| crystal | system | theory | remark | log10 uptake-rate selectivity of Ru(0001) over fluorinated Si3N4 at 250 °C | log10 uptake-rate selectivity of Ru(0001) over fluorinated Si3N4 at 350 °C |
|---|---|---|---|---|---|
| bare Ru(0001) versus amorphous Si3N4 with 4.3 F and 4.3 NH per nm² | initial uptake of bis(cyclopentadienyl)ruthenium with no inhibitor, precursor at 10 Pa | transition-state theory on r²SCAN+rVV10 (no better than guessing on published processes) | this method missed its lab check on sticking probabilities; first steps on ideal surfaces, not a film's selectivity; one patch of a glass that a learned potential made; the slab has a lower form; this approach missed its lab check on selectivity; uptake on Ru(0001) may be too high; uptake on fluorinated Si3N4 may be too high | 23.2 | 19.3 |